Computed values

According to PET-OMat-S (machine-learned potential), GaP₂Sb in No. 115 has a V/N of 25.2 A^3/atom.